DD-RSH-CAM predicts that Er on the C site in Si₂CN₄ (No. 41) (remark: this charge state isn't settled) has a nearest-neighbour Er–N distance, charge state +3 of 2.21 Å, a Δr(Er) from the lattice site, q = +3 of 2.17 Å, a nearest-neighbour Er–N distance, charge state +1 of 2.12 Å, a Δr(Er) from the lattice site, q = +1 of 1.85 Å, a nearest-neighbour Er–N distance, charge state 0 of 1.96 Å and a Δr(Er) from the lattice site, q = 0 of 1.71 Å.